{"formula": "Sc₃RhGa₃Si₂", "sg": "P6̄2m", "case": "(101̄0) facet, 11.3-Å-thick slab", "xc": "DFT (r2SCAN)", "mean distance to the nearest neighbour [Å]": 2.586, "distance between the film's outermost nuclei [Å]": 10.07, "shortest distance between two atoms [Å]": 2.507}
{"formula": "SnGe₃Si₆", "sg": "Cm", "xc": "hybrid DFT (HSE06)", "remark": "doubtful: the k-points may have missed a band edge, or a crossing of bands", "computed widest gap near the Fermi level [eV]": 0.694, "computed gap between filled and empty levels [eV]": 0.694}